Simulation summary

With HSE06 on r2SCAN geometries, we obtain for a Ga atom (bonded to 4 O; 3.43 Å from the defect) at an O vacancy holding two H (charge +2; as one H on metal and a hydroxyl; the missing O was bonded to 3 Ga; nearest metals Ga at 1.8 Å, Ga at 1.8 Å, Ga at 2.5 Å, Ga at 3.3 Å and Ga at 3.4 Å) in amorphous Ga-Zn-O with Ga:Zn = 5:1 (remark: such values missed their lab check; a learned potential made the glass; the sign means little, as η is near 1) a ⁷¹Ga quadrupole coupling constant (C_Q) of 17.2 MHz.

Calculations on a Ga atom (bonded to 5 O; to 4 O without the defect; 3.79 Å from the defect) at an O vacancy with one H 3.0 Å away (charge -1; as H on metal; the missing O was bonded to 3 Ga; the metals nearest to the vacant site are Ga at 1.5 Å, Ga at 1.8 Å, Ga at 2.3 Å, Ga at 3.2 Å and Ga at 3.5 Å) in amorphous Ga2O3 with HSE06 on r2SCAN geometries (remark: such values missed their lab check; a learned potential made the glass; metals trap two of the electrons) yield a ⁷¹Ga quadrupole coupling constant (C_Q) of 16.7 MHz.

With LAK on r2SCAN geometries, we obtain for a Ga atom (bonded to 4 O; 3.90 Å from the defect) at interstitial H (charge +1; as a hydroxyl; nearest metals Ga at 2.4 Å, In at 2.8 Å, Ga at 2.8 Å, In at 3.0 Å and Ga at 3.1 Å) in amorphous In-Ga-O with In:Ga = 1:2 (remark: such values missed their lab check; a learned potential made the glass) a ⁷¹Ga quadrupole coupling constant (C_Q) of 17.7 MHz.

With LAK on r2SCAN geometries, we obtain for a Ga atom (bonded to 4 O; 2.86 Å from the defect) at an O vacancy holding two H (charge 0; as two H on metals; the missing O was bonded to 2 Ga and 1 Zn; nearest metals Ga at 1.7 Å, Ga at 2.9 Å, Ga at 3.1 Å, Zn at 3.6 Å and Ga at 3.7 Å) in amorphous Ga-Zn-O with Ga:Zn = 1:1 (remark: such values missed their lab check; a learned potential made the glass; includes a lasting rearrangement of the glass) a ⁷¹Ga quadrupole coupling constant (C_Q) of 19.4 MHz.

With HSE06 on r2SCAN geometries, we obtain for a Ga atom (bonded to 4 O; 2.57 Å from the defect) at an O vacancy holding two H (charge +2; as one H on metal and a hydroxyl; the missing O was bonded to 1 Ga and 3 Zn; nearest metals Ga at 1.7 Å, Zn at 2.3 Å, Zn at 2.8 Å, Zn at 3.0 Å and Zn at 3.4 Å) in amorphous Ga-Zn oxide (Ga:Zn = 1:2) (remark: such values missed their lab check; a learned potential made the glass) a ⁷¹Ga quadrupole coupling constant (C_Q) of 32.8 MHz.

Calculations on a Ga atom (bonded to 4 O and 1 H; to 4 O without the defect; 1.80 Å from the defect) at an O vacancy with one H 4.0 Å away (charge +1; as H on metal; the missing O was bonded to 1 In and 2 Zn; the metals nearest to the vacant site are Zn at 1.8 Å, In at 2.2 Å, Zn at 2.3 Å, In at 2.8 Å and Ga at 3.1 Å) in amorphous InGaZnO4 (cooled at 270 K/ps) with HSE06 on r2SCAN geometries (remark: such values missed their lab check; a learned potential made the glass; includes a lasting rearrangement of the glass) yield a ⁷¹Ga quadrupole coupling constant (C_Q) of -22.6 MHz.

Calculations on a Ga atom (bonded to 5 O; 3.35 Å from the defect) at interstitial H (charge +1; as a hydroxyl; nearest metals Ga at 2.4 Å, In at 2.7 Å, Ga at 3.0 Å, Zn at 3.1 Å and Ga at 3.4 Å) in amorphous In-Ga-Zn oxide (In:Ga:Zn = 1:4:1) with LAK on r2SCAN geometries (remark: such values missed their lab check; a learned potential made the glass) yield a ⁷¹Ga quadrupole coupling constant (C_Q) of -11.6 MHz.

Calculations on a Ga atom (with a share of the trapped electrons; neighbours O at 1.89, 1.94 and 1.96 Å; nearest metal Ga at 2.55 Å; 1.41 Å from the defect) at an O vacancy (charge 0; the missing O was bonded to 3 Ga; nearest metals Ga at 1.4 Å, Ga at 1.7 Å, Ga at 2.8 Å, Ga at 3.1 Å and Ga at 3.3 Å) in amorphous In-Ga-O with In:Ga = 1:5 with HSE06 on r2SCAN geometries (remark: such values missed their lab check; a learned potential made the glass; includes a lasting rearrangement of the glass; the sign means little, as η is near 1) yield a ⁷¹Ga quadrupole coupling constant (C_Q) of 20.2 MHz and an asymmetry parameter of the nuclear quadrupole interaction of 0.94.

With HSE06 on r2SCAN geometries, we obtain for a Ga atom (bonded to 5 O; 3.73 Å from the defect) at an O vacancy with one H 4.0 Å away (charge -1; as H on metal; the missing O was bonded to 2 Ga and 2 Zn; the metals nearest to the vacant site are Ga at 1.3 Å, Zn at 1.8 Å, Zn at 2.0 Å, Zn at 3.1 Å and Ga at 3.6 Å) in a-InGaZnO (In:Ga:Zn = 1:3:6) (remark: such values missed their lab check; a learned potential made the glass; metals trap two of the electrons, and in HSE06 such forms are almost never as stable as charge +1; includes a lasting rearrangement of the glass) a ⁷¹Ga quadrupole coupling constant (C_Q) of 8.6 MHz.

Calculations on a Ga atom (bonded to 5 O; 2.79 Å from the defect) at interstitial H (charge -1; as a hydroxyl; nearest metals Ga at 2.5 Å, Ga at 2.5 Å, Ga at 2.8 Å, In at 2.8 Å and In at 3.0 Å) in a-InGaZnO (In:Ga:Zn = 1:2:1) with HSE06 on r2SCAN geometries (remark: such values missed their lab check; a learned potential made the glass; it may ionize in a larger cell; metals trap two of the electrons, and in HSE06 such forms are almost never as stable as charge +1; includes a lasting rearrangement of the glass; the sign means little, as η is near 1) yield a ⁷¹Ga quadrupole coupling constant (C_Q) of -38.2 MHz.

With LAK on r2SCAN geometries, we obtain for a Ga atom (neighbours O at 1.90, 1.95, 1.95 and 2.01 Å; H at 1.59 Å; nearest metal Ga at 2.92 Å; 1.59 Å from the defect) at interstitial H (charge -1; as H on metal; nearest metals Ga at 1.6 Å, Zn at 2.5 Å, Zn at 3.0 Å, Zn at 3.1 Å and Zn at 3.2 Å) in amorphous Ga-Zn-O with Ga:Zn = 2:1 (remark: such values missed their lab check; a learned potential made the glass; usually not the lowest form at this charge) a ⁷¹Ga quadrupole coupling constant (C_Q) of 16.6 MHz and an asymmetry parameter of the nuclear quadrupole interaction of 0.51.

With r²SCAN, we obtain for a Ga atom (bonded to 5 O; 3.79 Å from the defect) at an O vacancy (charge 0; the missing O was bonded to 4 In; nearest metals In at 1.8 Å, In at 1.9 Å, In at 2.4 Å, In at 2.5 Å and Ga at 3.5 Å) in amorphous In-Ga-O with In:Ga = 2:1 (remark: such values missed their lab check; a learned potential made the glass) a ⁷¹Ga quadrupole coupling constant (C_Q) of 15.8 MHz and an asymmetry parameter of the nuclear quadrupole interaction of 0.25.

Calculations on a Ga atom (bonded to 5 O; 2.93 Å from the defect) at interstitial H (charge +1; as a hydroxyl; nearest metals Ga at 2.5 Å, In at 2.6 Å, Ga at 2.6 Å, In at 2.7 Å and In at 2.8 Å) in amorphous In-Ga-Zn oxide (In:Ga:Zn = 3:2:1) with HSE06 on r2SCAN geometries (remark: such values missed their lab check; a learned potential made the glass) yield a ⁷¹Ga quadrupole coupling constant (C_Q) of 19.8 MHz.

With LAK on r2SCAN geometries, we obtain for a Ga atom (bonded to 4 O at 1.80 to 1.89 Å) in a-InGaZnO (In:Ga:Zn = 1:3:2) (quenched sample no. 6, free of defects) (remark: such values missed their lab check; a learned potential made the glass) a ⁷¹Ga quadrupole coupling constant (C_Q) of -17.0 MHz.

With LAK on r2SCAN geometries, we obtain for a Ga atom (bonded to 5 O; 3.74 Å from the defect) at an O vacancy with one H 3.6 Å away (charge -1; as H on metal; the missing O was bonded to 3 In; the metals nearest to the vacant site are Ga at 1.7 Å, In at 1.7 Å, In at 2.3 Å, In at 3.1 Å and In at 3.1 Å) in a-InGaZnO (In:Ga:Zn = 3:1:1) (remark: such values missed their lab check; a learned potential made the glass; it may ionize in a larger cell; metals trap two of the electrons, and in HSE06 such forms are almost never as stable as charge +1; the sign means little, as η is near 1) a ⁷¹Ga quadrupole coupling constant (C_Q) of -17.4 MHz.